Simulation summary

PBE run on Ta3Nb3InSn in R3 finished: bulk modulus B_0 = 164 GPa